Calculated properties

crystal  case  method  remark  result
cluster of 2 Co atoms on the clean β-Si<sub>3</sub>N<sub>4</sub>(0001) surface  lowest form found, unreacted with the surface  rev-vdW-DF2  the same calculation in r2SCAN+rVV10 missed its lab check; the surface is metastable, as it has a lower form  energy per atom to break the cluster up completely into isolated adatoms on the surface 0.02 eV; ΔE for detaching one adatom to infinite separation on the surface 0.03 eV; E/atom above the bulk metal 0.63 eV; average binding energy per atom of the supported cluster, free-atom reference (positive = bound) 4.54 eV
H-covered Si(001)-2×1 with unrebonded SB steps  reaction SiCl4(g) + H* → SiCl3* + HCl(g) (exchange with a surface group; the two bonds swap partners) at a surface Si atom at a step's edge, 4.73 nm² cell  transition-state theory on rev-vdW-DF2//r2SCAN+rVV10  not checked against measurements  log10 of the rate constant in s⁻¹ from the adsorbed state at 800 °C 1.5
Si-terminated NbSi<sub>2</sub>(10-12) slab with adsorbed cyclo[CH<sub>2</sub>CH<sub>2</sub>CH<sub>2</sub>CHCH]  -  rev-vdW-DF2  this method missed its lab check on binding energies  G<sub>ads</sub> (harmonic), 10 Pa, 200 °C 0.25 eV; G<sub>ads</sub> (harmonic), 10 Pa, 300 °C 0.53 eV; G<sub>ads</sub> (harmonic), 10 Pa, 400 °C 0.80 eV
zinc-blende GaP  H replacing P, charge +2, H relaxed off the site, no free-carrier scattering, 1e20 defects/cm³  HSE06 (partly with r2SCAN force constants) + T-matrix and Boltzmann transport  the same calculation in r2SCAN missed its lab check on dopants that give free carriers; the defect's scattering is probably a little low; rough, as an atom is too loosely held to be harmonic  κ<sub>L</sub> (300 K, defect IFC perturbation only) 24.7 W/m·K
the gas-phase reaction Ga(NMe2)3 + H2O → Ga(NMe2)2(OH) + HNMe2  -  transition-state theory on PBE0-D3(BJ)  not checked against measurements; the saddle lies below the separated products; the reactants first form a complex; the barrier from the reactants' complex may be much higher  decadic logarithm of the rate per molecule (s⁻¹) at T = 200 °C with 100 Pa of the co-reactant 5.0; decadic logarithm of the rate per molecule (s⁻¹) at T = 300 °C with 100 Pa of the co-reactant 4.6; decadic logarithm of the rate per molecule (s⁻¹) at T = 400 °C with 100 Pa of the co-reactant 4.3
monoclinic P21/c ZrO<sub>2</sub> doped with 12.5% Sn on the cation sites  stress-free, one quasi-random Zr28Sn4O64 cell  r2SCAN+rVV10  -  ECN of Sn 6.5; mean interatomic distance from Sn to its bonded neighbors 2.113 Å; ECN of Zr 6.7; mean interatomic distance from Zr to its bonded neighbors 2.140 Å; ECN of O 3.4; mean interatomic distance from O to its bonded neighbors 2.138 Å
monoclinic HfO<sub>2</sub>  As replacing Hf, charge -1, no free-carrier scattering, 1e20 defects/cm³, averaged over directions  HSE06 (partly with r2SCAN force constants) + T-matrix and Boltzmann transport  the same calculation in r2SCAN missed its lab check on dopants that give free carriers; the defect's scattering is probably a little low; the host's anharmonic force constants fit less well than usual  lattice thermal conductivity reduction at 300 K 11 %; defect contribution to the thermal resistivity at 300 K 9.0 m K/kW
gas-phase reaction CH2CCHC(CH2)OH → CH2CCCCH2 + H2O  -  r2SCAN-D4//PBE0-D3(BJ)  the same calculation in ωB97M-V missed its lab check on main-group barriers  enthalpy of activation at 298 K for a single step 303.6 kJ mol⁻¹
IrCp(CO)2 adsorbed on Si-terminated IrSi(011) (axes b < a < c)  -  rev-vdW-DF2  this method missed its lab check  adsorption energy E<sub>ads</sub> (negative = bound) -2.23 eV; ΔE<sub>f</sub> [Ir(s), CH<sub>4</sub>(g), H<sub>2</sub>O(g), H<sub>2</sub>(g) reference] 8.10 eV
polar orthorhombic (Pca21) ZrO2 with Be on 6.25% of the cation sites and compensating vacancies on 3.12% of the O sites  stress-free, one quasi-random Zr30Be2O62 cell  r2SCAN+rVV10  not checked against measurements  computed E<sub>g</sub> (counting any defect levels) 3.98 eV
the gas-phase ion-pair formation e⁻ + SnH2Et → SnHEt⁺ + H⁻ + e⁻  -  CCSD(T)//ωB97X-D3(BJ)  not checked against measurements  0 K thermochemical threshold energy 9.23 eV
polar orthorhombic (Pca21) ZrO2 with La on 6.25% of the cation sites and W on 3.12% of the cation sites  stress-free, one quasi-random Zr29La2WO64 cell  DFT-r2SCAN  not checked against measurements  isotropic aggregate bulk modulus, (K<sub>V</sub> + K<sub>R</sub>)/2 172 GPa; G<sub>VRH</sub> 89 GPa
free pair of neutral iron and cesium atoms  lowest electronic state found, classical scattering by the repulsive part of the potential, by centre-of-mass energy  scalar-relativistic ωB97M-V  not checked against measurements  transport cross-section σ<sub>tr</sub> at E = 100 eV 4.39 Å²; transport cross-section σ<sub>tr</sub> at E = 300 eV 2.77 Å²; transport cross-section σ<sub>tr</sub> at E = 1000 eV 1.52 Å²; transport cross-section σ<sub>tr</sub> at E = 3000 eV 0.803 Å²
polar orthorhombic HfO<sub>2</sub> with Ce substituting for 3.12% of the cations  stress-free, one quasi-random Hf31CeO64 cell  DFT-PBEsol  -  lattice constant a 5.238 Å; unit-cell edge b 5.032 Å; lattice constant c 5.056 Å
hydroxylated m-ZrO<sub>2</sub>(-111) with 4.5 × 10¹⁴ bridging OH/cm²  reaction RuCpEt(CO)2 → Ru(C5H5)Et(CO)* + CO (RuCpEt(CO)2 = dicarbonyl(cyclopentadienyl)(ethyl)ruthenium), 1.33 nm² cell  r2SCAN+rVV10  -  Ru-O distance of the bond formed in the reaction, in the product geometry 2.15 Å
aqueous-phase oxidation of Si(OH)<sub>3</sub>-GeH<sub>3</sub> (a model cluster for SiGe) with H<sub>2</sub>O<sub>2</sub> at the Si-Ge bond  3 further explicit waters, etchant at 1 mol/L, multistep oxidation  LC-ωPBE-D3(BJ)/SMD//B3LYP-D4  this method missed its lab check; in ωB97M-V/SMD it lies below a neighboring minimum, so is no barrier from that side  first transition-state free energy with respect to infinitely separated reactants (silicon–oxygen bond formation and hydrogen transfer, 25 °C) 70.5 kJ mol⁻¹